DFT results

r2SCAN+rVV10 predicts that LiLaSe2 (I41/amd) has a min. optical phonon freq. of 53 cm⁻¹, a top of the phonon spectrum at Γ with the LO–TO correction applied of 259 cm⁻¹ and a frequency of Li vibrating in phase with its periodic images of 129 cm⁻¹.
r2SCAN+rVV10 gives MoO3 (Ima2) a min. optical phonon freq. of -32 cm⁻¹ and a top of the phonon spectrum at Γ with the LO–TO correction applied of 1028 cm⁻¹.
r2SCAN+rVV10 predicts that Pb2BrCl3 (Pn-3m) has a min. optical phonon freq. of 9 cm⁻¹ and a maximum phonon frequency ω_max of 194 cm⁻¹.
r²SCAN gives K3TlF4 (Pm-3m) a min. optical phonon freq. of -38 cm⁻¹.
r2SCAN+rVV10 predicts that LaInTe2 (R-3m) has a min. optical phonon freq. of 51 cm⁻¹ and a top of the phonon spectrum at Γ with the LO–TO correction applied of 157 cm⁻¹.
r2SCAN+rVV10 predicts that AgC2N3 (Cmcm) has a min. optical phonon freq. of 13 cm⁻¹, a top of the phonon spectrum at Γ with the LO–TO correction applied of 2389 cm⁻¹ and a total width of the hyperbolic bands of 202 cm⁻¹.
r2SCAN+rVV10 predicts that TlGa2VSe6 (P1) has a min. optical phonon freq. of 20 cm⁻¹, a top of the phonon spectrum at Γ with the LO–TO correction applied of 393 cm⁻¹ and a frequency of Tl vibrating in phase with its periodic images of 28 cm⁻¹.
r2SCAN+rVV10 gives 3R beta-CuSCN (R3m) a min. optical phonon freq. of 120 cm⁻¹, a top of the phonon spectrum at Γ with the LO–TO correction applied of 2206 cm⁻¹, a total width of the hyperbolic bands of 28 cm⁻¹ and a lowest polar transverse optical phonon frequency ωTO of 120 cm⁻¹.
r2SCAN+rVV10 predicts that Cs2LiBiCl6 (Fm-3m) has a min. optical phonon freq. of 39 cm⁻¹ and a maximum phonon frequency ω_max of 283 cm⁻¹.
r2SCAN+rVV10 gives Rb2NiP2 (Cmcm) a min. optical phonon freq. of 59 cm⁻¹ and a top of the phonon spectrum at Γ with the LO–TO correction applied of 504 cm⁻¹.
r2SCAN+rVV10 predicts that K2UO4 (I4/mmm) has a min. optical phonon freq. of 104 cm⁻¹, a top of the phonon spectrum at Γ with the LO–TO correction applied of 785 cm⁻¹ and a frequency of K vibrating in phase with its periodic images of 128 cm⁻¹.
r2SCAN+rVV10 gives KTaO3 (Pm-3m) a min. optical phonon freq. of 52 cm⁻¹ and a top of the phonon spectrum at Γ with the LO–TO correction applied of 810 cm⁻¹.
r2SCAN+rVV10 gives KLi5Se3 (Imm2) a min. optical phonon freq. of 33 cm⁻¹, a top of the phonon spectrum at Γ with the LO–TO correction applied of 528 cm⁻¹ and a total width of the hyperbolic bands of 249 cm⁻¹.
r2SCAN+rVV10 gives CsK2OI (P4/mmm) a min. optical phonon freq. of 35 cm⁻¹, a top of the phonon spectrum at Γ with the LO–TO correction applied of 292 cm⁻¹ and a frequency of K vibrating in phase with its periodic images of 104 cm⁻¹.
r2SCAN+rVV10 predicts that Ca(N3)2 (Fddd) has a min. optical phonon freq. of 53 cm⁻¹, a top of the phonon spectrum at Γ with the LO–TO correction applied of 2258 cm⁻¹, a total width of the hyperbolic bands of 183 cm⁻¹ and a lowest polar transverse optical phonon frequency ωTO of 190 cm⁻¹.
r2SCAN+rVV10 predicts that Ruddlesden-Popper Ba3Zr2S7 (I4/mmm) has a min. optical phonon freq. of 37 cm⁻¹ and a top of the phonon spectrum at Γ with the LO–TO correction applied of 432 cm⁻¹.